Simulation summary

In4PAs2Sb (Amm2) / PET-OMat-S (machine-learned potential) / atomic volume: 30.5 A^3/atom